First-principles data

| compound | case | method | remark | ground-state Bader charge of W [e] | Bader charge on core-ionised W, counting the hole's positive charge [e] |
|---|---|---|---|---|---|
| bare W(110) | surface W atom (bonded to 10 W, and to C and Mo of the adsorbate; level with the adsorbate-free surface's top heavy atom; one of 2 alike) beside the adsorbed product of the step Mo(CO)6 → Mo(CO)5* + CO*, coverage 0.88 per nm² | r²SCAN on r²SCAN+rVV10 geometries | the product may have lower forms | 0.26 | -0.33 |